Calculations on HfRh8Sb2 (space group Immm) with r2SCAN yield an interband ε_2 at 0.5 eV of 90, an interband ε_2 at 0.75 eV of 69, an interband ε_2 at 1 eV of 61, an interband ε_2 at 1.25 eV of 49, an interband ε_2 at 1.5 eV of 40 and an interband ε_2 at 2 eV of 28. With r2SCAN, we obtain for Ca2LaPt2 (space group P21/m) a DOS(E_F) (with SOC) of 0.40 per eV per atom and an E_coh (SOC) of 4.55 eV per atom. Calculations on KCu2InCl6 (space group R-3) with r2SCAN+rVV10 yield a V_zz at the Cl nucleus of 11.3 ×10²¹ V/m², a η_Q(Cl) of 0.81, an absolute value of eQV_zz/h at the chlorine nucleus of 22.3 MHz and a highest ν_NQR(Cl) of 12.3 MHz. With r2SCAN+rVV10, we obtain for C36H16N4O2 (space group P-1) a n(C 2p) per atom summed over filled states of 2.6, an occupied C 2p band center relative to the valence band maximum of -5.51 eV, a n(H 1s) per atom summed over filled states of 0.7, an occupied H 1s band center relative to the valence band maximum of -6.31 eV, a n(O 2p) per atom summed over filled states of 4.6 and an occupied O 2p band center relative to the valence band maximum of -4.01 eV. Calculations on SrCdP4O12 (space group P2_1/c) with r2SCAN yield a nearest-neighbour bond length d(P–O) of 1.48 Å, a nearest-neighbour bond length d(Cd–O) of 2.26 Å and a nearest-neighbour bond length d(Sr–O) of 2.50 Å. Calculations on molybdenum(IV) telluride (space group Pmn2_1) with r2SCAN+rVV10 yield an interband ε_2 at 3 eV of 18 and an interband ε_2 at 5 eV of 11. Calculations on SrMgCu2Ge2 (space group P-3m1) with r2SCAN yield a n(Cu 3d) per atom summed over filled states of 9.7, a centroid of the occupied Cu 3d PDOS (E_F = 0) of -3.40 eV, a n(Ge 4s) per atom summed over filled states of 1.7, a centroid of the occupied Ge 4s PDOS (E_F = 0) of -8.64 eV, a n(Ge 4p) per atom summed over filled states of 3.8 and a centroid of the occupied Ge 4p PDOS (E_F = 0) of -2.68 eV. Calculations on MnTi6S12 (space group C2/m) with r2SCAN yield a Mn 3d contribution to N(E_F) in states per eV per Mn atom of 0.23, a Ti 3d contribution to N(E_F) in states per eV per Ti atom of 0.93 and a S 3p contribution to N(E_F) in states per eV per S atom of 0.085. With r2SCAN+rVV10, we obtain for AgCdCl6 (space group P-1) an antiferromagnetic transition temperature of 6.4 K, a MFA critical temperature T_c of 20 K, a paramagnetic Curie temperature θ_p of -18 K, a width of the magnon spectrum of 11 meV and a maximum magnon velocity v_max of 10 km s⁻¹. With r2SCAN+U, we obtain for GaV2O4 (space group I41/amd) an ε_1 at 633 nm of 4.2 and an ε_2 at 633 nm of 0.05. Calculations on CaNi2O4 (space group I4_1/amd) with r2SCAN+U shifted to the HSE06 gap yield a calculated blueshift of the absorption onset from the bandgap of 0.42 eV, an energy at which direct absorption first reaches 10 per micrometre of 2.59 eV, a direct absorption coefficient at 589 nm of 0.00 per μm and an ideal solar conversion efficiency of a 0.5 micron thick PV cell without phonon-assisted absorption of 11.2 %. With r2SCAN, we obtain for Ti2MoFe5B2 (space group P4/mbm) a Ti 3d contribution to N(E_F) in states per eV per Ti atom of 0.10, a Mo 4d contribution to N(E_F) in states per eV per Mo atom of 0.088, a Fe 3d contribution to N(E_F) in states per eV per Fe atom of 0.10 and a B 2p contribution to N(E_F) in states per eV per B atom of 0.017.